With r²SCAN, we obtain for Cu4Se3 (P63/m) a density of 5.39 g/cm³, an energy above competing phases of 31 meV/atom, a cohesive energy of 3.47 eV/atom and a states at Fermi level of 0.77 per eV per atom. With r2SCAN+rVV10, we obtain for cubic Sr4PdSe3 (#221) a density of 4.77 g/cm³, an energy above competing phases of 80 meV/atom and a cohesive energy of 4.40 eV/atom. With r²SCAN, we obtain for BiScO3 (I4/m) a density of 6.46 g/cm³ and a cohesive energy of 5.46 eV/atom. Calculations on triclinic Ba4Mn4CrO3(PO4)(P2O7)3 (#1) with r2SCAN+U yield a density of 4.18 g/cm³ and an energy above competing phases of 25 meV/atom. Calculations on Cs2AgYBr6 (I4/m) with r2SCAN+rVV10 yield a density of 4.52 g/cm³, an energy above competing phases of -1 meV/atom and a cohesive energy of 3.62 eV/atom. Calculations on KScSnS3 (P21/m) with r2SCAN+rVV10 yield a density of 3.41 g/cm³ and a cohesive energy of 4.51 eV/atom. With r2SCAN+rVV10, we obtain for orthorhombic Sc6Ge7Br (#63) a density of 5.30 g/cm³, an energy above competing phases of 34 meV/atom, a cohesive energy of 4.84 eV/atom and a states at Fermi level of 0.39 per eV per atom. With r2SCAN+U, we obtain for Fe2SiO4 (R-3) a density of 3.69 g/cm³ and an energy above competing phases of 29 meV/atom. In the lab, Fe2SiO4 (fayalite, Pnma) shows a density of 4.39 g/cm³ (specific gravity). Calculations on B2 ZrCo (Pm-3m) with r²SCAN yield a density of 7.54 g/cm³, an energy above competing phases of -128 meV/atom, a cohesive energy of 5.53 eV/atom and a states at Fermi level of 0.52 per eV per atom. Experimentally, it has a density of 7.7 g/cm³. With r²SCAN, we obtain for triclinic Rb5Mo4AsO16 (#2) a density of 4.08 g/cm³, an energy above competing phases of 21 meV/atom and a cohesive energy of 5.01 eV/atom. With r²SCAN, we obtain for rhombohedral Ba2PbTiO6 (#166) a density of 7.34 g/cm³, an energy above competing phases of 20 meV/atom and a cohesive energy of 5.50 eV/atom. Calculations on hexagonal Ba5CuAs3 (#193) with r2SCAN+rVV10 yield a density of 5.34 g/cm³ and a cohesive energy of 3.76 eV/atom. Calculations on LaTa2VO9 (P21) with r²SCAN yield a density of 7.02 g/cm³, an energy above competing phases of 61 meV/atom and a cohesive energy of 6.98 eV/atom. With r²SCAN, we obtain for hexagonal Sr2Ca2PtSbTe3 (#194) a density of 5.56 g/cm³, an energy above competing phases of 45 meV/atom, a cohesive energy of 4.18 eV/atom and a states at Fermi level of 0.25 per eV per atom. Calculations on orthorhombic ScVO4 (#63) with r2SCAN+rVV10 yield a density of 3.46 g/cm³, an energy above competing phases of 25 meV/atom and a cohesive energy of 6.57 eV/atom. When ScVO4 (I41/amd) is measured, the density is 3600 kg/m³. With r2SCAN+rVV10, we obtain for orthorhombic Cs2AgTaTe4 (#70) a density of 5.49 g/cm³, an energy above competing phases of -1 meV/atom and a cohesive energy of 3.67 eV/atom.